Formula; Symmetry; Case; Functional; Remark; Result
the reaction Ir(C2H4)2* → Ir(C2H4)* + C2H4* on Ir(211); -; -; rev-vdW-DF2; this method puts whole depositions too far uphill; ΔE of reaction with adsorbates at infinite separation -0.76 eV
oxygen vacancy in 10:1:1 amorphous In-Ga-Zn oxide (In:Ga:Zn cation ratio); -; Fermi level at the conduction band minimum, against ½O2; r²SCAN; "a learned potential made the glass; not checked against measurements; some of its traps are shallow in r2SCAN, and may ionise in a larger cell"; standard deviation of the formation energy over sites, charge state 0 0.43 eV
first intermediate in the aqueous cleavage of the Si-N bond of Si(NH2)2F-NHSiH3 (a cluster model of silicon nitride) by HF2⁻ with NH4⁺; -; "3 further explicit waters, etchant at 1 mol/L, its parts already together, associative path; at this point: adduct"; ωB97M-V/SMD//B3LYP-D4; -; "Wiberg bond order between the central Si and the leaving N 0.78; IAO atomic charge at the Si centre 1.86 e; q_IAO(leaving N) -1.18 e"
amorphous ternary oxide containing indium and zinc in a mole ratio of 1 to 1; -; "O atom (neighbours Zn at 1.91 Å (which has 4 O), Zn at 1.93 Å (3 O), In at 2.19 Å (5 O), In at 2.41 Å (6 O); 3.43 Å from the defect) at an O vacancy (charge +2; the missing O was bonded to 2 In and 1 Zn; nearest metals In at 2.0 Å, In at 2.1 Å, Zn at 2.8 Å, Zn at 3.3 Å and Zn at 3.5 Å)"; LAK with a full core hole on r²SCAN geometries; "such values missed their lab check; a learned potential made the glass"; "chemical shift of the O K absorption edge onset vs. the same atom with the defect absent 0.21 eV; shift in the center of gravity of the O K-edge absorption relative to the same atom without the defect 0.26 eV"
bare Mo(110); -; "reaction tBuCOOH → C5H9O2* + H* (by C-H scission; tBuCOOH = pivalic acid), 1.12 nm² cell, gas at 10 Pa"; transition-state theory on r²SCAN+rVV10; "this method missed its lab check on sticking probabilities; assumes that the H is carried off; with estimated vibrations"; "log₁₀ of the net reaction rate per surface site (s⁻¹) at 150 °C, side reactions ignored 3.5; log₁₀ of the net reaction rate per surface site (s⁻¹) at 250 °C, side reactions ignored 4.3; log₁₀ of the net reaction rate per surface site (s⁻¹) at 350 °C, side reactions ignored 4.3; log₁₀ of the net reaction rate per surface site (s⁻¹) at 450 °C, side reactions ignored 4.3"
the gas-phase reaction TiCl3(NEt2) → TiCl2(NEt2) + Cl; -; -; a collision-limit estimate on r²SCAN-D4//PBE0-D3(BJ); not checked against measurements; "upper-bound log10 k(p→∞) at 200 °C, with k in s⁻¹ -30.3; upper-bound log10 k(p→∞) at 300 °C, with k in s⁻¹ -22.1; upper-bound log10 k(p→∞) at 400 °C, with k in s⁻¹ -16.3"
amorphous Si3N4 with 4.3×10¹⁴ cm⁻² NH2 and 4.3×10¹⁴ cm⁻² NH; -; "reaction Ru(PhEt)(Et-chd) → Ru(PhEt)* + Et-chd (Ru(PhEt)(Et-chd) = (1-ethyl-1,4-cyclohexadiene)(ethylbenzene)ruthenium) at a full inhibitor layer of acetylacetone (enol) (bound by Hacac + NH2* → C5H7O2* + NH3; 3.4 per nm²), less one molecule per cell,, 1.16 nm² cell, gas at 10 Pa"; transition-state theory on r²SCAN+rVV10; "not checked against measurements; from a constrained structure, not a true saddle; its edge-sharing tetrahedra may be unusually reactive; one patch of a glass that a learned potential made; the slab has a lower form; with estimated vibrations"; "log₁₀ of the net reaction rate per surface site (s⁻¹) at 150 °C, side reactions ignored -21.4; log₁₀ of the net reaction rate per surface site (s⁻¹) at 250 °C, side reactions ignored -16.3; log₁₀ of the net reaction rate per surface site (s⁻¹) at 350 °C, side reactions ignored -12.8"
Au2BaSb2; No. 11; r2SCAN structure, axes b < a < c; PBEsol + Boltzmann transport with a constant relaxation time; "the same calculation in r2SCAN missed its lab check on Hall coefficients for a constant mean free path; without dispersion, so weakly bound layers or chains may lie too far apart; so anisotropic that a polycrystal's value can lie far from the mean"; direction-averaged ordinary low-field Hall coefficient RH at 295 K (negative for electrons) 4.00 ×10⁻¹⁰ m³/C
aqueous cleavage of the Al-N bond of [Al(OH)3-NH2]⁻ (a cluster model of AlN in an alkali) by acid hydrolysis with H3O⁺; -; 3 further explicit waters, etchant at 1 mol/L, hydrolysis; PBE0-D3(BJ)/SMD//B3LYP-D4; "this method missed its lab check; the metal has fewer neighbors than in many solids, so may react far more easily than its film; the metal may hold too few waters; ωB97M-V's barriers on metals are below measured ones"; "Gibbs energy of activation at 25 °C taken as the largest increase from the reactants or any preceding minimum 26.5 kJ/mol; per-bond log10 TST rate (rate in s⁻¹) for 1 M etchant at T = 25 °C 8.2"
reaction Al(CH3CH(CH2)CH3)2(CH3CH(CH3)O)* → Al(CH3CH(CH2)CH3)(CH3CH(CH3)O)* + CH3CH(CH2)CH3* on Al-terminated Al3Ti(110); -; -; RPBE//rev-vdW-DF2; no saddle, as the path falls straight to the products; "maximum energy along the proposed reaction path, relative to the adsorbed reactant 0.16 eV; apparent activation energy along the proposed path, relative to the reactant in the gas phase -0.15 eV"
gas-phase reaction Ga(tfac)3 → Ga(tfac)2 + tfac; -; tfac: trifluoroacetylacetonato; a collision-limit estimate on PBE0-D3(BJ); not checked against measurements; "upper-bound log10 k(p→∞) at 200 °C, with k in s⁻¹ -20.1; upper-bound log10 k(p→∞) at 300 °C, with k in s⁻¹ -12.8; upper-bound log10 k(p→∞) at 400 °C, with k in s⁻¹ -7.7"
scission of surface-bound SiF3CH3 into surface-bound CH3 and SiF3 on the Ni/Si termination of NiSi(111); -; -; RPBE//rev-vdW-DF2; the reactant is unbound in this method, so this means little; transition-state energy relative to the adsorbed reactant 1.90 eV
a shorted capacitor of tetragonal (P4mm) KNbO3 (001) between Ni-ended NiAl(001) electrodes; -; 17 cation planes thick, ending in NbO2, CsCl-type NiAl strained to fit the film, abrupt single-domain model, planes counted from the interface that the polarization points away from; r²SCAN+rVV10; not checked against measurements; "layer-averaged cation Bader charge (cation layer 7) 2.86 e; layer-averaged cation Bader charge (cation layer 8) 0.83 e; layer-averaged cation Bader charge (cation layer 9) 2.85 e; layer-averaged cation Bader charge (cation layer 10) 0.83 e; layer-averaged cation Bader charge (cation layer 11) 2.85 e; layer-averaged cation Bader charge (cation layer 12) 0.83 e"
amorphous-phase Si2N2O; -; reaction Si-O + HCl → Si-Cl + H-O of one molecule with one Si-O bond, at one 1.63 Å bond picked for a low transition state, with the attacked Si bonded to 3 O and 1 N, and the leaving O to 2 Si at an angle of 122° to the bond; r²SCAN+rVV10; "a learned potential made the glass; the attacked bond doesn't fully break"; "zero-point energy correction to the transition-state energy relative to the free gas and the empty glass -0.01 eV; ZPE(products) − ZPE(free reactant molecule) − ZPE(empty glass) 0.15 eV"
monoclinic ZrO2; P21/c; interstitial O next to interstitial O, charge +1, spin 1/2, about C1 symmetry, nucleus: O with 1 O at 1.45 Å and 3 Zr at 2.19 to 2.30 Å, part of the defect, 4.73 Å from the atom with the most spin; PBEsol on HSE06 geometries; -; "a_iso(¹⁷O) 0.05 MHz; anisotropic ¹⁷O hyperfine coupling constant b (A∥ = a + 2b) -0.10 MHz; ¹⁷O CQ -16.7 MHz; spin-up minus spin-down electron count in the atom's Voronoi cell 0.000 electrons"
porous OSG (SiCOH) network of composition Si27C18O45H54 with three Si atoms for every two methyl groups; -; reaction Si-O + H2O → Si-OH + H-O of one molecule with one Si-O bond, at one 1.63 Å bond picked for a low product, with the attacked Si bonded to 3 O and 1 C, and the leaving O to 2 Si at an angle of 160° to the bond, with the molecule beside it, before it reacts; r²SCAN+rVV10; the glass is a bond-switching model; "net Bader charge of the silicon atom under attack 3.15 e; net Bader charge on the departing O -1.66 e; net atomic charge of the molecule's O from Bader analysis -1.25 e; Bader charge on the transferred H atom 0.62 e"